DFT results

Formula  Symmetry  System  Method  Remark  Result  measured
Cu3NiSr2Si2  P3m1  Si_Cu^0 center (site 1 of 3), 32-atom cell  r²SCAN  -  near-Fermi-level density of states (DOS, window half-width ≈ 0.4 eV) 0.384 states/eV per atom  -
rock-salt NdP(001) surface  -  8.7 Å film  PBEsol  -  largest local spin magnetic moment μ_spin 3.069 μB  -
NiLaSrO4  Cmcm  Y_La center, 1 in 4  PBEsol  doubtful  energy of substitution 0.1 eV  -
LaCu2Bi2S2O4  I4/mmm  neutral S vacancy, 33-atom cell  HISS  -  near-Fermi-level density of states (DOS, window half-width ≈ 0.4 eV) 0.141 states/eV per atom  -
TlKCl4(001) surface  I41/a  3.8 Å film  HSE06  -  EA 4.1 eV  -
ZrO2(110) surface  C2/m  9.0 Å film  TASK  -  EA 1.8 eV  ZrO2 (phase not stated): electron affinity = 2.5 eV
Ru2Mo4NbTi(11-20) surface  R-3m  6.6 Å film  r²SCAN  -  nearest-neighbor distance averaged over all atoms 2.622 angstrom; geometric slab thickness excluding atomic radii 4.635 angstrom; shortest nearest-neighbor distance 2.532 angstrom  -
HfTiSi  P31m  neutral Hf vacancy, 27-atom cell  HSEsol  -  near-Fermi-level density of states (DOS, window half-width ≈ 0.4 eV) 0.525 states/eV per atom  -